Simulation summary

Task: estimate the GGA-PBEsol result for Cu4Pt4Au (Imm2, No. 44).
Answer: cell volume per atom 13.7 Å3/atom

Task: estimate the r2SCAN+SOC result for a neutral Sn-on-Y antisite in MgYSn2 (P4/mmm) (32-atom cell).
Answer: N(E) within ~0.4 eV of EF 0.436 states/eV per atom

Q: What does LDA give for antimony substituting for silicon in Sc3MnAl3Si2 (P31m, No. 157) (on 1 of 6 sublattice sites) (remark: not the ground state; doubtful: it includes the strain energy of another functional's geometry)?
A: The ΔE_sub is 0.47 eV.

Q: What does HSE give for a neutral vacancy on the silicon sublattice (site 4 of 7) in ordered Ge0.5625Si0.4375 (Pmm2, No. 25) (32-atom simulation cell)?
A: The calculated occupied-unoccupied gap is 0.000 eV.

Task: estimate the SevenNet-l3i5 (machine-learned potential) result for Si substituting for C in rock-salt TiC (Fm-3m) (1 in 27).
Answer: ΔE_sub 2.60 eV

Task: estimate the r²SCAN result for a neutral vacancy on the selenium sublattice (next to 6 Sn) in InSn3Se4 (P4/mmm, No. 123) (32-atom simulation cell).
Answer: N(E) within ~0.4 eV of EF 0.230 states/eV per atom

Q: What does r2SCAN+SOC give for BaIr8P4 (1 1 0) (I4/m, No. 87) (film thickness 7.3 Å)?
A: The WF is 5.25 eV.

Task: estimate the HSE result for zirconium substituting for yttrium in Y2C2Se (P-1, No. 2) (on 1 of 12 sublattice sites).
Answer: N(E) within ~0.4 eV of EF 0.198 states/eV per atom

Q: What does HSE give for B substituting for O in La2BiO2 (I4/mmm) (10% B)?
A: The N(E) within ~0.4 eV of EF is 0.150 states/eV per atom.

Q: What does r2SCAN-L give for fluorite protactinium dioxide (1 1 0) (film thickness 3.8 Å)?
A: The N(E) within ~0.2 eV of EF is 1.534 states/eV per atom.

Task: estimate the WC result for HfPdCuIn (F-43m, No. 216).
Answer: N(E) within ~0.2 eV of EF 0.389 states/eV per atom and mean Fermi speed 5.129 10⁵ m/s

Task: estimate the GGA-PBEsol result for Nb5WGa2 (P-4m2, No. 115).
Answer: cell volume per atom 16.5 Å3/atom

Q: What does r²SCAN give for the (001) surface of VNiGe (Pnma) (3.5 Å film)?
A: The WF is 4.38 eV.

Task: estimate the r2SCAN+rVV10 result for CrIr2 (0 0 1) (Cmcm, No. 63) (film thickness 4.2 Å).
Answer: WF 5.22 eV

Task: estimate the r²SCAN result for CoPdNi5 (I4mm).
Answer: N(E) within ~0.4 eV of EF 1.127 states/eV per atom, DOS spin polarization near EF -72.79 % and maximum local spin moment 1.981 μ_B

Q: What does SOGGA give for NiMo3Al2B4 (Cm, No. 8)?
A: The cell volume per atom is 10.6 Å3/atom.

Q: What does GGA-PBEsol give for the (11-20) surface of KScS2 (R-3m) (7.6 Å film)?
A: The ionization energy is 4.75 eV.

Task: estimate the HSE result for Ir4Rh6Ni3Pt (P1, No. 1).
Answer: E_f 0.07 eV per atom

Task: estimate the GGA-PBEsol result for RbKPtTe2 (Imm2, No. 44) (remark: doubtful).
Answer: me* 0.40 m_0

Q: What does GGA-PBEsol give for the (11-20) surface plane of Cr2GaC (chromium gallium carbide) (R-3m, No. 166) (film thickness 7.1 Å)?
A: The magnetization M is 0.61 μB per atom.

Q: What does LDA give for Br substituting for Te (site 2 of 7) in HfPd3Te7Se (P3m1) (1 in 21) (remark: doubtful: it includes the strain energy of another functional's geometry)?
A: The ΔE_sub is -0.48 eV.

Task: estimate the PBEsol+D3 result for Sn3PbO8 (Pm, No. 6) (remark: doubtful: it includes the strain energy of another functional's geometry).
Answer: formation energy referenced to the Pnma phases of PbO2 and SnO2 10.40 meV per atom

Task: estimate the GGA-PBEsol result for In9GaSnPb (Pmm2, No. 25).
Answer: cell volume per atom 25.6 Å3/atom

Task: estimate the r²SCAN result for tantalum substituting for copper in Cu2Al3 (P-3m1, No. 164) (on 1 of 18 sublattice sites).
Answer: N(E) within ~0.4 eV of EF 0.259 states/eV per atom

Task: estimate the LDA result for CdZn4Se4Te (0 1 0) (Imm2, No. 44) (film thickness 6.2 Å) (remark: doubtful: it includes the strain energy of another functional's geometry).
Answer: surface formation energy 0.49 J/m^2

Q: What does TM give for neutral antisite scandium on the aluminum sublattice (site 1 of 2) in Sc2InAl2N5 (Imm2, No. 44) (50-atom simulation cell)?
A: The calculated largest Eg near the Fermi energy is 1.362 eV and the calculated occupied-unoccupied gap is 1.362 eV.

Q: What does SevenNet-0 (machine-learned potential) give for Au2GeSb (11-20) (R-3m, No. 166) (film thickness 5.9 Å)?
A: The surface formation energy is 0.33 J/m^2.

Q: What does HSE give for Mg2VRh5B2 (P4/mbm)?
A: The N(E) within ~0.4 eV of EF is 0.253 states/eV per atom, the DOS spin polarization near EF is 16.32 % and the maximum local spin moment is 1.233 μ_B.

Q: What does HISS give for zinc substituting for mercury in Cs2HgF5 (P4/mmm, No. 123) (on 1 of 4 sublattice sites) (remark: doubtful: the cells may differ in a second way, such as a distortion that only some of them made, so their differences needn't come from the stated change)?
A: The N(E) within ~0.4 eV of EF is 0.081 states/eV per atom.

Task: estimate the LDA result for germanium substituting for indium (site 2 of 6) in In6NP4As (P3m1, No. 156) (on 1 of 18 sublattice sites).
Answer: calculated occupied-unoccupied gap 0.000 eV

Q: What does GGA-PBEsol give for Mo substituting for Ti (site 1 of 2) in HfTi2VN4 (P4mm) (1 in 8)?
A: The N(E) within ~0.4 eV of EF is 0.547 states/eV per atom.

Task: estimate the LDA result for La2Au3 (I4/mmm, No. 139).
Answer: N(E) within ~0.4 eV of EF 0.645 states/eV per atom